Calculated properties

Within ωB97M-V//ωB97X-D3(BJ), the gas-phase dissociation Rh(Me-amd)(cod)⁻ → Rh(Me-amd)⁻ + cod (Me-amd: N,N'-dimethylacetamidinato, cod: 1,5-cyclooctadiene) (remark: not checked against measurements; a ground state's spin is unsure; the ion is at best metastable) is found to have a ΔE_diss(0 K) of 2.97 eV.
the gas-phase dissociation NiCl2(NH3)⁻ → NiCl(NH3) + Cl⁻ was studied in ωB97M-V//ωB97X-D3(BJ) (remark: not checked against measurements), where its ΔE_diss(0 K) equals 1.58 eV.
Within ωB97M-V//ωB97X-D3(BJ), the gas-phase unimolecular decomposition of the VI3 cation to VI2 + I⁺ (remark: not checked against measurements; includes a large, rough spin-orbit shift; unsure, as CCSD(T) disagrees) is found to have a ΔE_diss(0 K) of 3.34 eV.
the gas-phase dissociation Ru(MeCp)H⁻ → RuH + MeCp⁻ was studied in ωB97M-V//ωB97X-D3(BJ) (remark: not checked against measurements; a ground state's spin is unsure), where its ΔE_diss(0 K) equals 2.64 eV.
the gas-phase dissociation ReO3Br⁺ → ReO3 + Br⁺ was studied in ωB97M-V//ωB97X-D3(BJ) (remark: not checked against measurements), where its ΔE_diss(0 K) equals 3.29 eV.
Within ωB97M-V//ωB97X-D3(BJ), the gas-phase dissociation Ir(EtCp)(CO)⁺ → Ir(CO)⁺ + EtCp (remark: not checked against measurements) is found to have a ΔE_diss(0 K) of 4.97 eV.
removal of a neutral CH3 fragment from CF3CF2CH3⁺ in vacuum to leave C2F5⁺ (parent molecule: 1,1,1,2,2-pentafluoropropane) was studied in ωB97M-V//ωB97X-D3(BJ) (remark: not checked against measurements), where its ΔE_diss(0 K) equals 2.01 eV.
the gas-phase dissociation SnH2Ph⁻ → SnHPh + H⁻ was studied in ωB97M-V//ωB97X-D3(BJ) (remark: not checked against measurements), where its ΔE_diss(0 K) equals 3.15 eV.
Within ωB97M-V//ωB97X-D3(BJ), the gas-phase dissociation Ir(hfac)(CO)2⁺ → Ir(hfac)(CO)⁺ + CO (hfac: hexafluoroacetylacetonato) (remark: not checked against measurements; far from the other functionals) is found to have a ΔE_diss(0 K) of 2.39 eV.
the gas-phase dissociation Ge(OH)(OiPr)⁺ → Ge(OH)⁺ + OiPr was studied in ωB97M-V//ωB97X-D3(BJ) (remark: not checked against measurements), where its ΔE_diss(0 K) equals 1.65 eV.
Within ωB97M-V//ωB97X-D3(BJ), the gas-phase dissociation Me2CO⁺ → CH3CO⁺ + CH3 (parent molecule: acetone) (remark: not checked against measurements) is found to have a ΔE_diss(0 K) of 0.96 eV.
the reaction Hf(OH)4⁺(g) → Hf(OH)3(g) + OH⁺(g) was studied in ωB97M-V//ωB97X-D3(BJ) (remark: not checked against measurements), where its ΔE_diss(0 K) equals 8.18 eV.